First-principles data

1. VW2TaS8 (space group P3m1), neutral V interstitial, 36-atom cell, from the pure elements: PET-OMat-S (machine-learned potential) (remark: doubtful: it includes the strain energy of another functional's geometry) formation energy 1.82 eV
2. hcp Rh, neutral vacancy, pure-element reservoirs, 36-atom supercell: GFN1-xTB (tight binding) (remark: doubtful: it includes the strain energy of another functional's geometry) formation energy 0.07 eV; vs expt.: Rh (Fm-3m): vacancy formation energy = 1.71 eV
3. Ga3 Mg3 Pd1 Pt2 (10$\bar{1}$0) surface (space group P$\bar{6}$2m, no. 189), 18.1 Å thick: optPBE-vdW (remark: doubtful: it includes the strain energy of another functional's geometry) surface energy 1.21 J/m2
4. Nb1 Zr2, (100) thin film, thickness ~8 Å, Mo replacing the outermost Nb atoms: PBEsol density of states within about 0.2 eV of the Fermi level 1.247 states/eV per atom
5. Nb7Ru6B8 (space group P6/m), Ga substituting for B (6-fold site), 1 in 16: r2SCAN substitution energy 1.48 eV
6. Ga1 In1 Se3 (space group Cc, no. 9): r2SCAN mean electron effective mass 0.16 m_e
7. Co1 Cu1 Sn4 (101) surface (space group P4/mmm, no. 123), 3.6 Å thick: HSE06 net magnetic moment 0.34 μB/atom
8. O2 Po1 (space group Fm$\bar{3}$m, no. 225): HSE06 theoretical band gap 2.58 eV
9. FeCo2Pt5Ni2 (space group P4/mmm), (110) surface, 5.7 Å film: HSE06 (remark: doubtful: the cells may be in different spin or electronic states, so their differences needn't come from the stated change) work function 4.83 eV
10. Br6 Ge1 Rb1 Sc1 (11$\bar{2}$0) surface (space group P312, no. 149), 7.0 Å thick: HSE06 electron affinity 3.12 eV
11. Ba1 I1 Na1 O6 Sr1 (space group F$\bar{4}$3m, no. 216): HSEsol mean electron effective mass 0.46 m_e
12. As1 Nb1 O4 (space group P$\bar{1}$, no. 2), neutral interstitial Cu, 36-site supercell: r2SCAN+D3(BJ) largest shift of a host atom 0.126 Å
13. Al1 Ir4 (space group I4/m, no. 87): SevenNet-l3i5 (machine-learned potential) lowest optical phonon at the zone centre (negative if imaginary) 112.6 cm⁻¹
14. Y3Ru4Sb (space group C2/m): r2SCAN theoretical band gap 0.00 eV
15. pyrochlore Mn$_{2}$Sb$_{2}$O$_{7}$: rMS-RPBEl (remark: not the ground state) largest spin moment on one atom 4.608 μB
16. N1 Ta1 W1 (space group P4/nmm, no. 129): r2SCAN elastic constant C33 554.6 GPa, elastic constant C44 162.8 GPa, Poisson's ratio (Hill average) 0.261, longitudinal speed of sound in a polycrystal 5.937 km/s, transverse speed of sound in a polycrystal 3.376 km/s, elastic Debye temperature 482.3 K